compound & system & functional & remark & Rice-Wang change in the work of separation per solute atom (negative if embrittling) (solute on the TaN fracture surface) [eV] \\
\hline
interfacial B in the Mo(110)/N-TaN(0001) coincidence interface (N-terminated TaN, WC structure type) & one solute atom per 1.05 nm², matched at 15:14 surface cells, rotated by 0.4°, TaN strained by 1.4% and -0.7% & GGA-PBEsol & the same calculation in r2SCAN missed its lab check; an idealized interface, with no sites tried inside the TaN; the fracture surfaces are metastable & -1.53 \\